Simulation summary

* α-cesium chloride in Pm$\bar{3}$m: an optimally tuned hybrid (PBE-based) optimally tuned α$_{SR}$ 46.4 %, position variance ⟨r²⟩ − ⟨r⟩² of the tuning Wannier function 1.88 Å²
* Si$_5$P$_4$H$_{10}$ in P1: r²SCAN cell volume per atom 18.0 Å3/atom
* ZnS2O7 in C2/c: r²SCAN calculated E$_g$ (direct) 5.39 eV
* lithium orthotitanate in I4$_1$/a: r²SCAN calculated E$_{gap}$ 4.59 eV
* TiFeNiPt in P4/mmm: LDA (remark: the magnetic order is undecided) largest site-resolved magnetic moment 1.14 μB, μ$_{0M}$ 0.28 T, absolute DOS spin polarization at E$_F$ 23 %, energy of the lowest non-ferromagnetic order relative to the ferromagnetic state 2 meV per magnetic atom
* NaMgSb in P4/nmm: r²SCAN+rVV10 magnetic moment 0.00 μB/atom
* SrCoIr in Imma, spin polarisation off: r²SCAN heat of formation 0.14 eV atom⁻¹
* Co$_5$Pd in P4/nmm: r²SCAN heat of formation 0.00 eV atom⁻¹